Task: estimate the rev-vdW-DF2 result for BH<sub>2</sub>OC(CF<sub>3</sub>)(CHC(CF<sub>3</sub>)(O))* on Ir(111) (remark: this method missed its lab check on binding energies; a bond is so stretched that an adsorbate may be little more than its pieces; a lower, chelated state may have been missed; some starts fell apart, so it may be short-lived).
Answer: Gibbs adsorption energy within the harmonic approximation at 200 °C and 10 Pa -0.86 eV, Gibbs adsorption energy within the harmonic approximation at 300 °C and 10 Pa -0.55 eV and Gibbs adsorption energy within the harmonic approximation at 400 °C and 10 Pa -0.25 eV

Q: What does optB88-vdW//rev-vdW-DF2 give for Zr(N(CH3)2)4 adsorbed on Al-terminated D023-ZrAl3(110) (remark: the same calculation in rev-vdW-DF2 missed its lab check on binding energies)?
A: The Gibbs adsorption energy within the harmonic approximation at 200 °C and 10 Pa is -0.70 eV, the Gibbs adsorption energy within the harmonic approximation at 300 °C and 10 Pa is -0.31 eV and the Gibbs adsorption energy within the harmonic approximation at 400 °C and 10 Pa is 0.08 eV.

Q: What does r²SCAN+rVV10//rev-vdW-DF2 give for adsorbed cyclic CH<sub>2</sub>CH<sub>2</sub>CH<sub>2</sub>CH<sub>2</sub>CH<sub>2</sub>CH<sub>2</sub> on the RuAl(110) surface exposing both Al and Ru (remark: the same calculation in rev-vdW-DF2 missed its lab check on binding energies; the slab's lower magnetic state isn't used)?
A: The Gibbs adsorption energy within the harmonic approximation at 200 °C and 10 Pa is 0.26 eV, the Gibbs adsorption energy within the harmonic approximation at 300 °C and 10 Pa is 0.50 eV and the Gibbs adsorption energy within the harmonic approximation at 400 °C and 10 Pa is 0.73 eV.

Q: What does optB88-vdW//rev-vdW-DF2 give for Al-terminated NiAl(100) slab carrying adsorbed Al(N(CH<sub>3</sub>)<sub>2</sub>)F<sub>2</sub> (remark: the same calculation in rev-vdW-DF2 missed its lab check on binding energies)?
A: The Gibbs adsorption energy within the harmonic approximation at 200 °C and 10 Pa is -1.76 eV, the Gibbs adsorption energy within the harmonic approximation at 300 °C and 10 Pa is -1.47 eV and the Gibbs adsorption energy within the harmonic approximation at 400 °C and 10 Pa is -1.19 eV.

Task: estimate the r²SCAN+rVV10//rev-vdW-DF2 result for SiH<sub>3</sub>CH<sub>3</sub>(ads) on hex. MoSi<sub>2</sub>(10-11) (Si-term.) (remark: the same calculation in rev-vdW-DF2 missed its lab check on binding energies).
Answer: Gibbs adsorption energy within the harmonic approximation at 200 °C and 10 Pa 0.72 eV, Gibbs adsorption energy within the harmonic approximation at 300 °C and 10 Pa 0.93 eV and Gibbs adsorption energy within the harmonic approximation at 400 °C and 10 Pa 1.13 eV

Q: What does rev-vdW-DF2 give for Al(C2H5)2(EtCp) adsorbed on Al-terminated Ni2Al3(10-11) (remark: this method missed its lab check on binding energies; an adsorbate's ring lies on the surface, and has nearly left its metal)?
A: The Gibbs adsorption energy within the harmonic approximation at 200 °C and 10 Pa is -0.68 eV, the Gibbs adsorption energy within the harmonic approximation at 300 °C and 10 Pa is -0.38 eV and the Gibbs adsorption energy within the harmonic approximation at 400 °C and 10 Pa is -0.08 eV.

Task: estimate the optB88-vdW//rev-vdW-DF2 result for Al(Me-amd)I2 adsorbed on Al-terminated θ-CuAl2(001) (Me-amd: N,N'-dimethylacetamidinate) (remark: the same calculation in rev-vdW-DF2 missed its lab check on binding energies).
Answer: Gibbs adsorption energy within the harmonic approximation at 300 °C and 10 Pa -0.07 eV and Gibbs adsorption energy within the harmonic approximation at 400 °C and 10 Pa 0.29 eV

Q: What does optB88-vdW//rev-vdW-DF2 give for SiI<sub>3</sub>CH<sub>3</sub> on Si-terminated Mo<sub>5</sub>Si<sub>3</sub>(110) (remark: the same calculation in rev-vdW-DF2 missed its lab check on binding energies)?
A: The Gibbs adsorption energy within the harmonic approximation at 200 °C and 10 Pa is 0.44 eV, the Gibbs adsorption energy within the harmonic approximation at 300 °C and 10 Pa is 0.72 eV and the Gibbs adsorption energy within the harmonic approximation at 400 °C and 10 Pa is 0.98 eV.

Q: What does RPBE//rev-vdW-DF2 give for BH<sub>3</sub>/Pt(111) (remark: the same calculation in rev-vdW-DF2 missed its lab check on binding energies)?
A: The Gibbs adsorption energy within the harmonic approximation at 200 °C and 10 Pa is -0.57 eV, the Gibbs adsorption energy within the harmonic approximation at 300 °C and 10 Pa is -0.32 eV and the Gibbs adsorption energy within the harmonic approximation at 400 °C and 10 Pa is -0.07 eV.

Q: What does rev-vdW-DF2 give for Rh(acac)(cod) adsorbed on Rh(100) (acac: acetylacetonate, cod: 1,5-cyclooctadiene) (remark: this method missed its lab check on binding energies; some starts fell apart, so it may be short-lived)?
A: The Gibbs adsorption energy within the harmonic approximation at 200 °C and 10 Pa is -1.81 eV, the Gibbs adsorption energy within the harmonic approximation at 300 °C and 10 Pa is -1.48 eV and the Gibbs adsorption energy within the harmonic approximation at 400 °C and 10 Pa is -1.17 eV.

Q: What does optB88-vdW//rev-vdW-DF2 give for Al(CH3)I2 adsorbed on Al/Cu-terminated η2-CuAl(001) (axes b < c < a) (remark: the same calculation in rev-vdW-DF2 missed its lab check on binding energies)?
A: The Gibbs adsorption energy within the harmonic approximation at 200 °C and 10 Pa is -0.99 eV, the Gibbs adsorption energy within the harmonic approximation at 300 °C and 10 Pa is -0.72 eV and the Gibbs adsorption energy within the harmonic approximation at 400 °C and 10 Pa is -0.44 eV.

Task: estimate the rev-vdW-DF2 result for the CH<sub>2</sub>CHCCH adsorbate on a Si/Ti-terminated (131) slab of C54-type TiSi<sub>2</sub> (bulk axes a < b < c) (remark: this method missed its lab check on binding energies).
Answer: Gibbs adsorption energy within the harmonic approximation at 200 °C and 10 Pa -2.10 eV, Gibbs adsorption energy within the harmonic approximation at 300 °C and 10 Pa -1.80 eV and Gibbs adsorption energy within the harmonic approximation at 400 °C and 10 Pa -1.50 eV